{"formula": "pair of neutral F and Kr atoms in vacuum", "case": "lowest electronic state found, the interaction energy over the bare nuclei's repulsion", "xc": "scalar-relativistic r2SCAN", "remark": "not checked against measurements", "Coulomb screening function at an internuclear distance of 0.15 Å": 0.345, "Coulomb screening function at an internuclear distance of 0.2 Å": 0.268, "Coulomb screening function at an internuclear distance of 0.25 Å": 0.214, "Coulomb screening function at an internuclear distance of 0.3 Å": 0.169, "Coulomb screening function at an internuclear distance of 0.35 Å": 0.135, "Coulomb screening function at an internuclear distance of 0.4 Å": 0.108}
{"formula": "beta-Si3N4", "sg": "P63/m, no. 176", "case": "P–P complex (P_{Si}–P_{Si}), charge -1, spin 1/2, about C1 symmetry, nucleus: Si with 4 N at 1.72 to 1.74 Å, 2.59 Å from the atom with the most spin", "xc": "PBEsol on HSE06 geometries", "remark": "this charge is never the stable one", "Voronoi atomic spin population ρ [electrons]": 0.045}
{"formula": "otherwise H-covered Si(001)-2×1", "case": "band of the skeletal bend at B bonded to two Cl and Si (mixed with the skeletal bend at Si bonded to B and three Si; motion of the slab's own bonds; one mode per cell) at the reacting site after the step BCl3(g) → BCl2* + Cl* (at the two atoms of one dimer (bare Si and bare Si)), 2.4 nm² cell", "xc": "PBEsol", "remark": "not checked against measurements; the product may have lower forms; rough, from few k-points", "sum of the two in-plane components of the infrared intensity per cell [km/mol]": 9.3}
{"formula": "one Sn atom adsorbed on free-standing monolayer h-BN perforated by a six-atom (one-ring) hole", "case": "at the transition state for passing through", "xc": "r2SCAN+rVV10", "distance from the sheet's mid-plane [Å]": 0.00, "atoms-in-molecules (AIM) charge on Sn [e]": 0.96, "Hirshfeld moment on Sn [μ_B]": 0.00, "total magnetic moment [μ_B]": 0, "d_min(Sn–N) [Å]": 2.05, "E_def of the sheet [eV]": 1.30}
{"formula": "CH3OH(ads) → CH3O(ads) + H(ads) on the Mo(110) surface", "xc": "harmonic transition-state theory on r2SCAN+rVV10//rev-vdW-DF2", "remark": "the same calculation in rev-vdW-DF2 missed its lab check on barriers", "log10 of the forward rate constant in s⁻¹ at 200 °C": 11.5, "log10 of the forward rate constant in s⁻¹ at 300 °C": 11.7, "log10 of the forward rate constant in s⁻¹ at 400 °C": 11.8, "base-10 logarithm of the per-site reverse rate constant in s⁻¹ at 300 °C and unit coverages": -3.1, "base-10 logarithm of the reactive sticking coefficient at 300 °C": 0.0}
{"formula": "*SiHF2 → *SiF2 + *H on NbSi2(10-12) (Si-terminated)", "xc": "optB88-vdW//rev-vdW-DF2", "remark": "not checked against measurements", "reaction energy relative to isolated adsorbed species, without coadsorbate interactions [eV]": -0.20}
{"formula": "second intermediate in the aqueous cleavage of the Si-F bond of SiF3-F by NH3", "case": "3 further explicit waters, etchant at 1 mol/L, associative path; at this point: adduct", "xc": "ωB97M-V/SMD//B3LYP-D4", "Si–F(leaving group) Wiberg bond index": 0.57, "net atomic charge of the silicon centre from intrinsic atomic orbitals [e]": 2.09, "IAO atomic charge on the departing F atom [e]": -0.62, "Wiberg bond index of the newly formed Si–O bond": 0.48}
{"formula": "one S atom on free-standing monolayer h-BN with a single N vacancy", "case": "the relaxed defect's two sides differ, and one is called the upper", "xc": "RPBE-D3(0) on r2SCAN+rVV10 geometries", "remark": "r2SCAN+rVV10 missed the one such barrier measured; partly strain, at r2SCAN+rVV10's lattice constant", "energy of the membrane-crossing transition state relative to the separated atom and sheet [eV]": -3.45, "energy relative to an adatom on the pristine sheet (at the transition state for passing through) [eV]": -2.73}
{"formula": "underdense amorphous InGaZnO4 of density 4.75 g/cm³", "case": "Ga atom (bonded to 4 O; 3.55 Å from the defect) at an O vacancy holding one H (charge -1; as H on metal; the missing O was bonded to 2 In and 1 Ga; nearest metals Ga at 1.7 Å, In at 2.6 Å, Ga at 3.2 Å, Zn at 3.3 Å and In at 3.5 Å)", "xc": "LAK on r2SCAN geometries", "remark": "such values missed their lab check; a learned potential made the glass; it may ionize in a larger cell; metals trap two of the electrons, and in HSE06 such forms are almost never as stable as charge +1", "quadrupole interaction constant C_Q of the ⁷¹Ga nucleus [MHz]": -17.2}
{"formula": "*AlHF2 → *AlHF + *F on the Al/Ir-terminated IrAl(110) facet", "xc": "harmonic transition-state theory on optB88-vdW//rev-vdW-DF2", "remark": "the same calculation in rev-vdW-DF2 missed its lab check on barriers; a bond is so stretched that an adsorbate may be little more than its pieces; the saddle has no imaginary mode on a rigid slab", "log10 of the forward rate constant in s⁻¹ at 200 °C": 0.7, "log10 of the forward rate constant in s⁻¹ at 300 °C": 2.8, "log10 of the forward rate constant in s⁻¹ at 400 °C": 4.3, "base-10 logarithm of the per-site reverse rate constant in s⁻¹ at 300 °C and unit coverages": 10.4}
{"formula": "ScF3(100) surface at a six-coordinate site", "case": "reaction Sc(acac)* + 2 F* → Sc vacancy + ScF2(acac)(g) at a top Sc atom (originally bonded to 6 F), 1.62 nm² cell", "xc": "r2SCAN+rVV10", "remark": "not checked against measurements; includes a rearrangement of the surface; the vacancy's form may be peculiar to r2SCAN+rVV10", "energy to desorb the etch product [eV]": 4.54}
{"formula": "electron-induced ion-pair dissociation of gaseous SiH2(PH3) into PH3⁺ and SiH2⁻", "xc": "ωB97M-V//ωB97X-D3(BJ)", "remark": "not checked against measurements", "thermodynamic threshold energy at 0 K [eV]": 9.79}